First-principles data

Crystal & Case & Method & Remark & Fermi-referenced Cu 2p3/2 XPS binding energy calibrated to a single measured peak [eV] & Cu 2p3/2 relative binding energy (substrate line set to zero) [eV] \\
\hline
bare Cu(111) & surface Cu atom (bonded to 9 Cu, and to I and Sn of the adsorbate; level with the adsorbate-free surface's top heavy atom; one of 2 alike) beside reacted SnI4 (split into I2Sn (on Cu) and 2 × I (on Cu)), coverage 1.14 per nm² & RPBE ΔSCF on r2SCAN+rVV10 geometries & its lab check passed, but had no case like this; other products may be lower & 932.88 & 0.07 \\